Calculated properties

We ran LDA on AgCu2In (space group #166) (at 4.5 GPa) and found that its atomic volume is 14.3 A^3/atom.